First-principles data

InAlSc3N5 in Imm2 / PBE (remark: doubtful: it includes the strain energy of another functional's geometry) / energy of mixing ΔE_mix (reference states: Sc3In2N5 and Sc3Al2N5, both in space group Immm): 39.53 meV atom⁻¹